monoclinic Al1 As1 In2 P2 [Cm] was studied in r²SCAN+D3(BJ), where its calculated widest gap near the Fermi level equals 1.398 eV and its calculated gap between filled and empty levels equals 1.398 eV.